Relaxed structures from a DFT study of interstitial N at the C core of the basal 30° Shockley partial in SiC (P63mc)

They can include metastable forms and reference structures, such as a clean host or a free molecule. Learned potentials proposed many of the starting structures, and made any amorphous part.

The defect in the dipole's cell (C448NSi448, charge +2, net moment 1 μB), relaxed in r2SCAN:
897
Lattice="19.1785 -20.1684 -0.681 18.2296 20.1684 0.7312 0 0 12.3107" pbc="T T T"
C 15.35 -0.332 0.021
Si 11.807 0.287 0.029
C 19.051 -2.834 0.137
Si 20.819 -2.199 0.119
C 17.272 -17.956 0.203
Si 20.831 -17.329 0.214
C 20.897 -5.353 0.234
Si 19.107 -4.729 0.216
C 13.717 -2.855 0.225
C 24.432 -2.799 0.179
Si 15.478 -2.221 0.154
Si 26.209 -2.136 0.195
C 15.554 -15.434 0.29
C 20.889 -15.441 0.262
Si 19.112 -14.807 0.268
C 19.143 -12.913 0.294
C 24.501 -12.923 0.325
Si 15.586 -12.288 0.324
Si 20.925 -12.287 0.297
C 15.593 -10.401 0.32
C 20.934 -10.398 0.304
Si 17.37 -9.772 0.3
Si 22.714 -9.76 0.327
C 12.034 -7.889 0.347
C 17.36 -7.877 0.277
C 22.707 -7.861 0.318
Si 15.582 -7.26 0.289
Si 20.919 -7.243 0.28
C 15.556 -5.372 0.253
Si 13.779 -4.753 0.289
Si 24.474 -4.695 0.275
C 13.807 -12.902 0.364
C 10.258 -10.389 0.425
C 26.289 -10.402 0.391
Si 12.039 -9.776 0.371
Si 10.258 -7.285 0.408
Si 26.285 -7.209 0.395
C 10.252 -5.4 0.41
C 26.281 -5.299 0.36
Si 10.223 -2.326 0.426
C 10.213 -0.495 0.411
Si 28.071 -9.764 0.458
C 28.067 -7.854 0.482
Si 8.476 -4.804 0.524
Si 29.895 -4.697 0.549
C 31.674 -5.349 0.604
C 8.476 -2.93 0.597
C 29.941 -2.8 0.609
C 3.218 -2.846 0.691
Si 4.988 -2.226 0.691
Si 31.753 -2.19 0.698
C 5.07 -0.329 0.799
C 31.882 -0.296 0.846
Si 3.316 0.315 0.81
Si 8.636 0.283 0.864
Si 30.143 0.345 0.915
Si 35.419 0.322 0.853
C 3.426 2.203 0.899
C 30.204 2.244 1.029
Si 7.038 2.813 0.985
Si 33.739 2.846 0.969
C 7.085 4.697 1.02
Si 5.298 5.349 0.983
C 8.829 2.146 1.056
Si 28.481 2.972 1.143
Si 10.704 5.309 1.14
Si 32.018 5.375 1.072
C 10.691 7.216 1.134
Si 7.11 7.867 1.052
C 28.492 4.829 1.164
Si 26.711 5.42 1.24
C 26.71 7.3 1.232
Si 12.475 7.859 1.209
Si 28.489 7.903 1.172
C 12.465 9.756 1.22
Si 24.926 10.394 1.231
C 24.927 12.279 1.23
C 24.999 2.253 1.313
Si 12.534 2.795 1.342
C 12.499 4.687 1.255
C 17.866 4.726 1.349
C 23.183 4.754 1.319
Si 16.081 5.352 1.318
Si 21.406 5.372 1.338
C 16.053 7.246 1.281
C 21.384 7.265 1.309
Si 17.829 7.876 1.303
Si 23.154 7.894 1.285
C 17.818 9.765 1.296
C 23.149 9.776 1.27
Si 14.25 10.392 1.266
Si 19.596 10.397 1.298
C 14.253 12.292 1.289
C 19.603 12.292 1.31
Si 12.472 12.926 1.254
Si 17.825 12.914 1.318
Si 23.156 12.901 1.281
C 23.172 14.79 1.319
Si 25.074 0.353 1.433
C 14.343 2.191 1.404
C 19.705 2.216 1.416
Si 17.921 2.837 1.41
Si 23.224 2.865 1.367
C 17.852 14.805 1.353
Si 16.079 15.439 1.35
Si 21.405 15.426 1.356
C 16.133 17.334 1.414
Si 17.918 17.964 1.436
C 18.049 -0.322 1.537
C 23.342 -0.297 1.517
Si 19.804 0.32 1.512
C 18.005 19.859 1.518
C 12.698 -0.361 1.635
Si 14.47 0.3 1.558
C 19.933 -17.959 1.738
C 16.387 -2.846 1.695
C 21.729 -2.822 1.682
Si 18.149 -2.21 1.659
Si 23.502 -2.181 1.682
Si 18.165 -17.327 1.751
C 18.217 -15.439 1.802
Si 16.446 -14.804 1.828
Si 21.788 -14.809 1.811
C 21.819 -12.914 1.836
Si 18.252 -12.289 1.837
C 18.261 -10.401 1.838
Si 20.04 -9.767 1.839
C 14.699 -7.885 1.838
C 20.031 -7.872 1.821
Si 18.249 -7.253 1.809
C 12.906 -5.394 1.849
C 18.225 -5.364 1.766
C 23.582 -5.334 1.816
Si 16.443 -4.741 1.772
Si 21.783 -4.717 1.767
C 27.207 -2.72 1.816
Si 12.843 -2.246 1.775
C 16.473 -12.912 1.855
Si 12.926 -12.277 1.913
Si 23.605 -12.289 1.86
C 12.929 -10.397 1.902
C 23.611 -10.395 1.874
Si 14.706 -9.776 1.863
Si 25.394 -9.756 1.92
C 25.388 -7.847 1.924
Si 12.922 -7.278 1.874
Si 23.598 -7.229 1.861
Si 11.132 -4.794 1.942
Si 27.191 -4.652 1.905
Si 9.366 -9.777 1.972
C 9.363 -7.896 1.955
Si 7.588 -7.287 2.031
Si 28.966 -7.221 2.039
C 11.101 -2.899 1.954
C 7.593 -5.409 2.065
C 28.976 -5.317 2.056
Si 5.831 -4.761 2.127
Si 29.052 -2.158 2.148
Si 32.58 -4.721 2.168
C 5.863 -2.863 2.201
C 32.633 -2.824 2.237
Si 7.636 -2.269 2.171
Si 2.342 -2.21 2.243
Si 34.43 -2.2 2.279
C 7.723 -0.372 2.319
C 2.424 -0.314 2.328
Si 0.665 0.32 2.34
Si 27.636 0.551 2.349
C 34.524 -0.305 2.38
Si 5.974 0.298 2.352
Si 32.763 0.33 2.412
C 29.275 -0.292 2.46
C 6.113 2.182 2.483
C 32.847 2.22 2.503
Si 4.333 2.831 2.458
C 4.392 4.718 2.505
Si 31.093 2.862 2.57
C 9.796 4.655 2.648
C 31.127 4.751 2.617
Si 8.003 5.321 2.58
C 8.009 7.225 2.597
C 27.621 2.37 2.706
Si 9.796 2.749 2.652
Si 29.371 5.418 2.695
C 29.378 7.297 2.703
Si 9.794 7.858 2.663
C 9.788 9.758 2.687
Si 25.852 2.918 2.823
C 25.828 4.792 2.797
Si 13.404 5.338 2.794
Si 24.055 5.396 2.843
C 13.377 7.235 2.762
C 18.721 7.255 2.848
C 24.044 7.283 2.821
Si 15.158 7.87 2.81
Si 20.494 7.883 2.846
Si 25.819 7.901 2.778
C 15.145 9.761 2.81
C 20.486 9.77 2.834
C 25.816 9.779 2.762
Si 11.571 10.397 2.751
Si 16.926 10.395 2.833
Si 22.261 10.399 2.815
C 11.57 12.302 2.778
C 22.267 12.29 2.821
Si 15.152 12.917 2.838
C 11.619 2.138 2.876
C 22.356 2.23 2.924
Si 15.252 2.83 2.93
Si 20.579 2.848 2.942
C 15.195 4.716 2.858
C 20.528 4.736 2.887
Si 18.748 5.361 2.882
C 16.932 12.292 2.851
Si 20.493 12.911 2.85
C 15.178 14.809 2.873
C 20.516 14.801 2.887
Si 18.745 15.434 2.903
C 26.053 -0.246 2.987
Si 22.446 0.336 3.036
C 17.045 2.207 2.959
C 18.795 17.33 2.965
C 15.427 -0.336 3.083
C 20.697 -0.311 3.074
Si 17.167 0.313 3.058
C 19.049 -2.834 3.216
Si 15.508 -2.224 3.225
Si 20.816 -2.198 3.198
Si 11.825 0.252 3.207
C 17.273 -17.956 3.281
Si 20.831 -17.329 3.29
C 20.889 -15.441 3.34
Si 19.112 -14.807 3.346
C 15.57 -5.38 3.329
C 20.896 -5.353 3.313
Si 19.107 -4.729 3.294
C 13.76 -2.876 3.294
C 24.448 -2.787 3.256
Si 26.236 -2.116 3.279
C 15.555 -15.433 3.367
C 13.808 -12.903 3.441
C 19.142 -12.913 3.372
C 24.502 -12.924 3.401
Si 15.587 -12.29 3.402
Si 20.925 -12.288 3.375
C 15.595 -10.405 3.397
C 20.933 -10.398 3.382
Si 12.039 -9.78 3.448
Si 17.372 -9.774 3.377
Si 22.714 -9.762 3.406
C 12.036 -7.897 3.425
C 17.366 -7.881 3.354
C 22.706 -7.862 3.396
Si 15.589 -7.267 3.366
Si 20.919 -7.244 3.359
C 26.283 -5.299 3.436
Si 13.796 -4.769 3.362
Si 24.479 -4.688 3.353
C 10.257 -10.389 3.503
C 26.289 -10.403 3.469
Si 28.072 -9.764 3.535
Si 10.255 -7.302 3.482
Si 26.285 -7.209 3.472
C 10.249 -5.431 3.487
C 28.067 -7.854 3.56
Si 8.482 -4.803 3.596
Si 29.893 -4.698 3.631
Si 10.252 -2.345 3.556
C 31.673 -5.349 3.683
C 8.485 -2.923 3.676
C 29.937 -2.802 3.699
C 3.217 -2.846 3.766
Si 4.986 -2.223 3.755
Si 31.748 -2.186 3.783
Si 8.606 0.25 3.847
C 5.069 -0.327 3.863
C 31.862 -0.292 3.942
Si 3.318 0.316 3.878
Si 35.423 0.322 3.931
C 10.265 -0.524 4.043
Si 30.103 0.353 4.011
C 3.426 2.203 3.976
Si 33.74 2.847 4.046
C 8.828 2.13 4.118
C 30.207 2.241 4.113
Si 7.039 2.808 4.05
C 7.087 4.693 4.095
Si 5.299 5.348 4.058
Si 32.019 5.374 4.149
Si 7.111 7.866 4.129
Si 28.475 2.928 4.23
C 28.487 4.804 4.245
Si 10.712 5.312 4.206
C 10.693 7.217 4.211
Si 28.488 7.904 4.25
C 12.51 4.694 4.323
Si 26.713 5.414 4.318
C 26.71 7.296 4.31
Si 12.477 7.86 4.287
C 12.466 9.756 4.298
C 23.15 9.777 4.347
Si 14.25 10.393 4.344
Si 24.926 10.395 4.309
C 24.929 12.282 4.309
Si 12.472 12.925 4.332
C 24.998 2.263 4.388
Si 12.562 2.806 4.397
Si 23.225 2.866 4.442
C 17.866 4.726 4.429
C 23.182 4.754 4.396
Si 16.082 5.353 4.398
Si 21.405 5.372 4.415
C 16.053 7.247 4.36
C 21.384 7.265 4.386
Si 17.83 7.877 4.381
Si 23.154 7.894 4.362
C 17.818 9.766 4.374
Si 19.596 10.397 4.375
C 14.254 12.292 4.367
C 19.603 12.292 4.387
Si 17.826 12.914 4.396
Si 23.156 12.902 4.357
C 17.852 14.805 4.431
C 23.172 14.79 4.394
Si 16.079 15.438 4.428
Si 21.404 15.427 4.431
Si 25.112 0.37 4.494
C 14.373 2.194 4.471
C 19.707 2.216 4.497
Si 17.923 2.838 4.491
C 16.134 17.334 4.491
Si 17.919 17.964 4.513
C 18.052 -0.319 4.628
C 23.36 -0.288 4.579
Si 14.576 0.301 4.608
Si 19.805 0.321 4.598
C 18.008 19.859 4.598
Si 18.153 -2.209 4.742
C 12.895 -0.369 4.652
C 19.937 -17.96 4.817
Si 18.166 -17.328 4.83
C 18.227 -5.365 4.846
Si 21.785 -4.716 4.844
C 16.393 -2.845 4.78
C 21.732 -2.819 4.758
Si 12.899 -2.266 4.833
Si 23.505 -2.173 4.755
C 18.218 -15.44 4.88
Si 16.447 -14.805 4.907
Si 21.789 -14.809 4.887
C 16.473 -12.913 4.934
C 21.82 -12.915 4.913
Si 18.253 -12.29 4.915
Si 23.607 -12.292 4.938
C 18.261 -10.403 4.917
Si 14.711 -9.781 4.941
Si 20.04 -9.768 4.917
C 14.709 -7.896 4.916
C 20.032 -7.873 4.9
Si 12.936 -7.296 4.949
Si 18.25 -7.254 4.887
Si 23.598 -7.229 4.938
C 12.935 -5.426 4.925
C 23.582 -5.334 4.891
Si 16.446 -4.741 4.851
C 27.198 -2.73 4.897
Si 12.926 -12.277 4.991
C 12.931 -10.397 4.981
C 23.612 -10.398 4.953
Si 25.394 -9.757 4.998
C 9.363 -7.896 5.037
C 25.389 -7.847 5.001
Si 11.166 -4.852 4.999
Si 27.188 -4.656 4.984
C 11.182 -3.019 4.985
Si 9.365 -9.778 5.052
Si 7.589 -7.284 5.109
Si 28.965 -7.223 5.117
C 7.593 -5.397 5.142
C 28.973 -5.32 5.135
Si 5.827 -4.761 5.199
Si 32.582 -4.722 5.245
Si 7.607 -2.253 5.223
Si 29.023 -2.147 5.227
C 5.85 -2.866 5.274
C 32.638 -2.827 5.312
Si 2.345 -2.211 5.318
C 7.65 -0.362 5.348
Si 34.433 -2.2 5.356
C 2.441 -0.315 5.411
Si 0.672 0.319 5.42
Si 5.951 0.31 5.417
C 29.164 -0.262 5.52
C 34.531 -0.306 5.455
Si 32.774 0.331 5.481
Si 4.333 2.835 5.531
C 6.11 2.185 5.555
C 32.851 2.222 5.581
Si 31.097 2.864 5.645
C 4.393 4.717 5.582
C 10.357 -0.514 5.678
Si 9.838 2.769 5.687
C 9.805 4.661 5.717
C 31.129 4.753 5.694
Si 8.005 5.315 5.652
C 8.01 7.22 5.675
Si 9.795 7.855 5.741
C 27.592 2.374 5.779
Si 29.373 5.42 5.764
C 13.375 7.233 5.841
C 29.379 7.298 5.778
C 9.788 9.756 5.764
C 25.816 9.778 5.839
Si 11.571 10.396 5.828
C 11.667 2.162 5.927
Si 25.838 2.928 5.898
C 15.193 4.716 5.94
C 25.822 4.799 5.877
Si 13.401 5.336 5.874
Si 24.052 5.399 5.921
C 18.721 7.255 5.927
C 24.042 7.285 5.899
Si 15.157 7.869 5.889
Si 20.495 7.883 5.924
Si 25.818 7.901 5.855
C 15.144 9.76 5.888
C 20.486 9.77 5.912
Si 16.926 10.395 5.911
Si 22.261 10.398 5.892
C 11.57 12.301 5.856
C 16.932 12.291 5.929
C 22.267 12.29 5.898
Si 15.152 12.916 5.916
Si 20.492 12.911 5.927
C 25.947 -0.283 6.044
C 17.042 2.208 6.042
C 22.36 2.231 6.003
Si 15.25 2.83 6.009
Si 20.581 2.847 6.022
C 20.528 4.736 5.966
Si 18.748 5.361 5.962
C 15.179 14.808 5.95
C 20.516 14.802 5.964
Si 18.745 15.435 5.98
C 18.797 17.331 6.043
Si 11.957 0.276 6.088
Si 22.458 0.336 6.107
Si 27.59 0.554 6.142
C 15.421 -0.331 6.192
C 20.706 -0.31 6.155
Si 17.165 0.314 6.157
C 19.052 -2.833 6.298
C 24.431 -2.799 6.335
Si 15.51 -2.221 6.314
Si 20.819 -2.198 6.277
C 17.273 -17.957 6.36
Si 20.834 -17.332 6.369
C 15.555 -15.434 6.446
C 20.893 -15.445 6.417
Si 19.114 -14.809 6.424
C 17.365 -7.881 6.433
Si 15.589 -7.266 6.444
Si 20.92 -7.244 6.436
C 15.571 -5.379 6.409
C 20.897 -5.353 6.391
Si 13.797 -4.766 6.44
Si 19.108 -4.729 6.373
Si 24.473 -4.695 6.431
C 13.76 -2.871 6.385
Si 10.282 -2.309 6.436
Si 26.208 -2.136 6.35
C 13.807 -12.903 6.52
C 19.144 -12.915 6.45
C 24.506 -12.932 6.479
Si 15.587 -12.29 6.481
Si 20.927 -12.29 6.453
C 15.595 -10.405 6.478
C 20.934 -10.4 6.461
C 26.289 -10.405 6.547
Si 12.039 -9.779 6.527
Si 17.372 -9.774 6.456
Si 22.715 -9.762 6.483
C 12.034 -7.893 6.503
C 22.707 -7.862 6.474
C 26.28 -5.299 6.515
Si 8.936 0.304 6.493
C 10.258 -10.389 6.582
Si 28.071 -9.765 6.613
C 28.067 -7.855 6.638
Si 10.254 -7.297 6.564
Si 26.285 -7.209 6.551
C 10.25 -5.417 6.561
Si 8.488 -4.792 6.663
Si 29.895 -4.697 6.704
C 8.492 -2.865 6.735
C 31.673 -5.35 6.76
C 3.218 -2.844 6.845
C 29.941 -2.8 6.764
Si 4.984 -2.228 6.824
Si 31.753 -2.19 6.853
C 5.108 -0.333 6.96
C 31.882 -0.296 7.001
Si 3.327 0.314 6.968
Si 35.42 0.322 7.01
Si 30.143 0.345 7.071
C 3.436 2.198 7.054
Si 7.061 2.777 7.106
Si 33.74 2.846 7.125
Si 5.307 5.336 7.133
C 8.873 2.111 7.156
C 30.204 2.243 7.184
C 7.1 4.67 7.17
Si 32.018 5.374 7.228
Si 7.113 7.863 7.207
Si 28.481 2.972 7.299
C 28.492 4.828 7.319
Si 10.705 5.305 7.293
C 10.69 7.212 7.291
Si 28.489 7.902 7.328
C 12.502 4.692 7.408
Si 26.711 5.419 7.396
C 16.052 7.247 7.439
C 26.709 7.299 7.388
Si 12.475 7.858 7.366
Si 23.154 7.894 7.441
C 12.465 9.754 7.376
C 23.15 9.777 7.425
Si 14.249 10.392 7.421
Si 24.926 10.394 7.386
C 14.253 12.292 7.444
C 24.928 12.282 7.385
Si 12.472 12.925 7.41
Si 23.154 12.899 7.433
C 24.999 2.253 7.469
Si 12.547 2.806 7.478
Si 23.224 2.865 7.523
C 17.865 4.726 7.508
C 23.183 4.754 7.475
Si 16.08 5.352 7.478
Si 21.406 5.372 7.494
C 21.384 7.265 7.465
Si 17.829 7.877 7.46
C 17.818 9.766 7.452
Si 19.596 10.397 7.453
C 19.603 12.292 7.465
Si 17.825 12.914 7.473
C 17.852 14.805 7.509
C 23.17 14.79 7.469
Si 16.079 15.439 7.506
Si 21.402 15.426 7.508
Si 25.074 0.353 7.589
C 14.35 2.193 7.553
C 19.705 2.216 7.576
Si 17.921 2.838 7.571
C 16.133 17.334 7.569
Si 17.919 17.964 7.592
C 12.724 -0.358 7.718
C 18.053 -0.32 7.714
C 23.342 -0.297 7.675
Si 14.492 0.302 7.691
Si 19.807 0.321 7.68
C 18.007 19.859 7.676
C 21.729 -2.822 7.84
Si 18.153 -2.209 7.824
Si 23.502 -2.181 7.838
C 19.938 -17.961 7.894
Si 18.167 -17.328 7.907
C 18.226 -5.364 7.924
Si 16.445 -4.74 7.931
Si 21.783 -4.717 7.924
C 16.391 -2.844 7.865
Si 12.859 -2.245 7.904
C 18.219 -15.44 7.957
Si 16.447 -14.805 7.985
Si 21.794 -14.817 7.965
C 16.473 -12.912 8.012
C 21.824 -12.92 7.991
Si 18.253 -12.29 7.993
Si 23.608 -12.293 8.014
C 18.261 -10.402 7.995
C 23.612 -10.399 8.029
Si 14.706 -9.775 8.018
Si 20.04 -9.768 7.995
C 14.699 -7.884 7.993
C 20.031 -7.872 7.977
Si 12.923 -7.275 8.027
Si 18.25 -7.253 7.965
Si 23.598 -7.229 8.017
C 12.908 -5.389 8.001
C 23.582 -5.334 7.972
C 11.102 -2.873 8.034
C 27.207 -2.72 7.971
Si 12.926 -12.276 8.069
C 12.929 -10.395 8.059
Si 9.366 -9.777 8.13
Si 25.394 -9.758 8.075
C 9.363 -7.892 8.115
C 25.388 -7.848 8.079
Si 11.139 -4.785 8.064
Si 27.191 -4.653 8.06
Si 7.588 -7.286 8.182
Si 28.966 -7.221 8.194
C 7.594 -5.392 8.212
C 28.976 -5.317 8.211
C 8.985 -0.321 8.208
Si 5.818 -4.782 8.278
Si 32.58 -4.721 8.323
Si 7.597 -2.414 8.33
Si 29.052 -2.158 8.303
C 5.835 -2.866 8.352
C 32.633 -2.824 8.392
Si 2.344 -2.211 8.398
Si 34.43 -2.2 8.435
C 2.436 -0.315 8.486
C 34.523 -0.306 8.535
Si 0.669 0.319 8.496
Si 5.961 0.299 8.51
Si 27.636 0.55 8.504
C 29.275 -0.292 8.615
Si 32.762 0.33 8.567
C 6.159 2.153 8.633
Si 4.343 2.819 8.609
C 32.847 2.22 8.659
Si 31.093 2.862 8.726
C 4.406 4.704 8.659
Si 8.003 5.311 8.731
N 7.682 -0.426 8.762
Si 9.804 2.734 8.796
C 9.79 4.638 8.8
C 31.127 4.751 8.772
C 8.009 7.217 8.752
Si 9.793 7.854 8.819
C 9.787 9.755 8.842
C 27.621 2.37 8.861
Si 29.371 5.418 8.851
C 13.375 7.232 8.919
C 29.378 7.297 8.859
Si 25.819 7.901 8.933
C 25.816 9.78 8.916
Si 11.57 10.395 8.906
C 11.569 12.301 8.933
C 11.616 2.149 9.013
Si 25.853 2.918 8.979
C 15.188 4.713 9.017
C 20.527 4.736 9.044
C 25.829 4.792 8.953
Si 13.398 5.335 8.954
Si 18.747 5.361 9.04
Si 24.056 5.396 8.998
C 18.721 7.255 9.005
C 24.044 7.283 8.977
Si 15.156 7.869 8.967
Si 20.494 7.883 9.002
C 15.144 9.76 8.966
C 20.486 9.771 8.989
Si 16.925 10.395 8.989
Si 22.261 10.398 8.97
C 16.931 12.291 9.006
C 22.267 12.291 8.976
Si 15.151 12.916 8.994
Si 20.492 12.911 9.005
C 15.178 14.808 9.028
C 20.516 14.802 9.042
C 26.054 -0.246 9.143
C 17.031 2.206 9.119
C 22.356 2.231 9.081
Si 15.239 2.826 9.089
Si 20.578 2.848 9.1
Si 18.745 15.434 9.058
C 18.798 17.33 9.121
C 9.985 -0.441 9.244
C 20.697 -0.311 9.236
Si 11.788 0.268 9.191
Si 17.138 0.312 9.228
Si 22.447 0.336 9.194
C 15.373 -0.332 9.257
C 17.273 -17.957 9.436
Si 20.836 -17.332 9.445
C 19.049 -2.834 9.377
C 24.449 -2.787 9.411
Si 15.488 -2.221 9.388
Si 20.816 -2.199 9.357
Si 26.237 -2.116 9.434
C 15.555 -15.434 9.523
C 20.893 -15.445 9.494
Si 19.114 -14.809 9.501
C 19.144 -12.915 9.528
Si 20.927 -12.29 9.53
C 20.934 -10.4 9.537
Si 17.37 -9.772 9.533
C 17.361 -7.878 9.51
Si 15.583 -7.26 9.521
Si 20.919 -7.244 9.514
C 15.559 -5.372 9.486
C 20.896 -5.353 9.469
Si 13.783 -4.753 9.519
Si 19.106 -4.729 9.452
Si 24.48 -4.689 9.508
C 13.728 -2.856 9.457
C 13.808 -12.902 9.597
C 24.503 -12.928 9.557
Si 15.587 -12.288 9.558
C 15.593 -10.401 9.554
C 26.289 -10.404 9.624
Si 12.039 -9.775 9.604
Si 22.715 -9.762 9.56
C 12.034 -7.886 9.579
C 22.706 -7.863 9.551
Si 10.258 -7.287 9.637
Si 26.285 -7.209 9.627
C 10.251 -5.398 9.633
C 26.283 -5.299 9.591
Si 10.208 -2.369 9.602
C 10.258 -10.386 9.659
Si 28.071 -9.764 9.69
C 28.067 -7.855 9.715
C 31.673 -5.35 9.838
Si 8.476 -4.82 9.76
Si 29.893 -4.698 9.786
C 8.464 -2.925 9.832
C 3.218 -2.845 9.923
C 29.937 -2.802 9.854
Si 4.983 -2.229 9.929
Si 31.748 -2.186 9.938
C 5.103 -0.333 10.022
Si 3.324 0.313 10.038
C 31.862 -0.292 10.097
Si 35.422 0.322 10.085
C 3.438 2.198 10.129
Si 30.102 0.353 10.166
Si 7.037 2.809 10.223
Si 33.74 2.847 10.201
Si 5.3 5.344 10.216
Si 8.611 0.296 10.287
C 8.834 2.132 10.299
C 30.206 2.241 10.268
C 7.089 4.688 10.251
Si 32.019 5.375 10.304
Si 7.111 7.864 10.284
Si 28.475 2.928 10.385
C 28.487 4.804 10.401
Si 10.7 5.303 10.369
C 10.689 7.211 10.366
Si 12.474 7.857 10.443
Si 28.489 7.906 10.405
C 24.999 2.263 10.543
C 12.496 4.687 10.482
Si 26.714 5.415 10.474
C 16.052 7.245 10.516
C 21.385 7.266 10.542
C 26.711 7.297 10.465
Si 17.829 7.876 10.537
Si 23.155 7.895 10.518
C 12.464 9.754 10.454
C 17.818 9.765 10.529
C 23.15 9.778 10.503
Si 14.249 10.392 10.499
Si 19.596 10.397 10.531
Si 24.926 10.396 10.463
C 14.253 12.291 10.522
C 19.603 12.292 10.543
C 24.929 12.284 10.461
Si 12.472 12.925 10.488
Si 23.154 12.899 10.513
Si 25.114 0.37 10.65
C 14.335 2.19 10.631
Si 12.531 2.8 10.566
Si 17.915 2.836 10.648
Si 23.225 2.866 10.597
C 17.863 4.725 10.585
C 23.183 4.755 10.552
Si 16.078 5.35 10.555
Si 21.406 5.373 10.571
Si 17.825 12.914 10.551
C 17.853 14.805 10.586
C 23.171 14.79 10.551
Si 16.079 15.438 10.583
Si 21.401 15.426 10.588
C 16.134 17.334 10.646
C 23.363 -0.288 10.735
C 19.701 2.215 10.653
Si 17.919 17.963 10.669
C 12.667 -0.355 10.795
C 18.033 -0.321 10.785
Si 14.45 0.299 10.763
Si 19.795 0.32 10.754
C 18.007 19.859 10.75
C 16.377 -2.842 10.938
C 21.734 -2.82 10.914
Si 18.143 -2.21 10.899
Si 23.507 -2.173 10.91
C 19.937 -17.96 10.97
Si 18.166 -17.328 10.984
C 18.219 -15.44 11.034
Si 21.789 -14.81 11.044
Si 18.247 -7.252 11.043
C 18.22 -5.363 11.001
C 23.583 -5.335 11.046
Si 16.438 -4.738 11.008
Si 21.786 -4.716 11
Si 12.834 -2.239 10.989
Si 16.447 -14.805 11.062
C 16.473 -12.911 11.089
C 21.82 -12.915 11.069
Si 12.926 -12.275 11.145
Si 18.253 -12.289 11.07
Si 23.606 -12.29 11.093
C 12.929 -10.394 11.136
C 18.261 -10.401 11.072
C 23.611 -10.396 11.107
Si 14.705 -9.773 11.096
Si 20.039 -9.767 11.072
C 14.697 -7.881 11.07
C 20.029 -7.872 11.054
Si 12.921 -7.273 11.106
Si 23.599 -7.229 11.093
C 12.903 -5.385 11.08
Si 27.189 -4.656 11.139
C 11.087 -2.885 11.138
C 27.199 -2.73 11.052
Si 9.367 -9.773 11.207
Si 25.394 -9.757 11.152
C 9.366 -7.886 11.19
C 25.389 -7.847 11.156
Si 11.13 -4.789 11.157
Si 7.587 -7.289 11.265
Si 28.965 -7.223 11.272
C 7.591 -5.408 11.298
C 28.974 -5.321 11.29
Si 5.826 -4.766 11.362
Si 32.582 -4.722 11.4
C 5.852 -2.868 11.436
Si 7.614 -2.278 11.43
Si 29.023 -2.147 11.382
C 32.638 -2.827 11.467
Si 2.344 -2.211 11.479
Si 34.432 -2.2 11.511
C 2.436 -0.315 11.56
C 34.53 -0.306 11.61
Si 0.669 0.319 11.572
Si 5.952 0.307 11.609
Si 32.774 0.331 11.636
C 7.687 -0.384 11.65
C 29.164 -0.262 11.676
C 6.113 2.184 11.721
C 32.851 2.221 11.736
Si 4.331 2.833 11.694
C 4.393 4.717 11.739
Si 31.097 2.864 11.8
C 31.129 4.753 11.849
Si 8.001 5.321 11.815
C 8.008 7.224 11.83
C 27.592 2.374 11.935
Si 9.801 2.762 11.907
C 9.793 4.658 11.882
Si 29.373 5.421 11.919
C 29.379 7.299 11.933
Si 9.793 7.855 11.896
C 9.788 9.756 11.919
C 25.823 4.799 12.032
Si 13.395 5.33 12.032
C 13.373 7.23 11.996
Si 15.155 7.868 12.043
Si 25.819 7.903 12.01
C 15.143 9.759 12.043
C 25.817 9.782 11.993
Si 11.57 10.396 11.984
Si 22.261 10.398 12.048
C 11.57 12.301 12.011
C 11.621 2.163 12.101
Si 25.838 2.929 12.053
C 15.187 4.711 12.093
C 20.529 4.736 12.12
Si 18.749 5.361 12.116
Si 24.053 5.4 12.076
C 18.722 7.255 12.081
C 24.043 7.286 12.054
Si 20.495 7.883 12.079
C 20.486 9.771 12.067
Si 16.925 10.394 12.066
C 16.932 12.291 12.084
C 22.267 12.291 12.054
Si 15.152 12.916 12.071
Si 20.492 12.911 12.083
C 15.179 14.807 12.105
C 20.517 14.801 12.12
Si 18.745 15.434 12.136
C 25.948 -0.283 12.199
C 17.027 2.205 12.195
C 22.36 2.23 12.156
Si 15.234 2.823 12.167
Si 20.58 2.847 12.175
C 18.797 17.33 12.198
C 20.706 -0.312 12.304
Si 17.125 0.311 12.301
Si 22.458 0.336 12.26
Si 27.591 0.555 12.298
